{"compound": "rhombohedral SrCa3MgIn3", "space_group": "No. 160", "system": "R3m order with 25% unlike pairs", "method": "HSE", "remark": "doubtful: it includes the strain energy of another functional's geometry", "configurational energy relative to the ordered R3m structure containing 50% unlike pairs [meV per atom]": 4.229}